Calculations on Ga substituting for Sn (next to 1 Ge and 3 Sn) in GeSn3 (P2/m) (16.7% Ga) with DFT-LDA yield a lattice constant a of 7.539 Å, a lattice constant b of 4.333 Å, a lattice constant c of 7.583 Å, a mean distance from the doped site to its 4 nearest neighbours of 2.578 Å and a change in volume per atom of -5.676 %.

With DFT (PBE), we obtain for α-PbO2-type GeO2 (Pbcn) a lattice constant a of 4.375 Å, a lattice constant b of 5.410 Å, a lattice constant c of 4.840 Å, a density of 6.067 g/cm³, a mean distance to the nearest neighbour of 1.897 Å and a shortest distance between two atoms of 1.897 Å. When GeO2 (amorphous) is measured, the density is 3.65 g/cm³ (293 K).

With DFT (PBEsol), we obtain for Cd4SSeTe2 (Pm) a lattice constant a of 7.199 Å, a lattice constant b of 4.393 Å and a lattice constant c of 7.617 Å.

Calculations on Mg4 O5 Zn1 (I4/m) with DFT (PBEsol) yield a lattice constant a of 6.678 Å, a lattice constant c of 4.221 Å, a density of 4.280 g/cm³, a mean distance to the nearest neighbour of 2.096 Å and a shortest distance between two atoms of 2.092 Å.